DFT results

Calculations on LiGaGe in F4̄3m with optB86b-vdW yield a density of states N(E) averaged over approximately E_F ± 0.4 eV of 0.066 states/eV per atom. With r2SCAN, we obtain for TaNbMo2As8 in P1 a density of states N(E) averaged over approximately E_F ± 0.4 eV of 0.400 states/eV per atom and a mixing enthalpy with respect to Cm NbMoAs₄ and Cm TaMoAs₄ of -0.227 meV per atom. Calculations on Si₂CGe in R3m with GFN1-xTB (tight binding) yield a density of states N(E) averaged over approximately E_F ± 0.4 eV of 0.104 states/eV per atom. With PBE, we obtain for LaYAl₆ in P6̄m2 a density of states N(E) averaged over approximately E_F ± 0.4 eV of 0.332 states/eV per atom, a mixing enthalpy with respect to P63/mmc YAl₃ and P63/mmc LaAl₃ of 12.16 meV per atom, a polycrystalline shear modulus in the Voigt-Reuss-Hill approximation of 41.58 GPa, a Hill-averaged Young's modulus of 103.3 GPa, a frequency of the highest optical mode at Γ in the computed cell of 319.4 1/cm and a Poisson's ratio (Hill) of 0.242.